DFT results

Zr₄AlN₃ (P6₃/mmc), same cell size and shape as Ti₄AlN₃ by r²SCAN => theoretical band gap 0.0 eV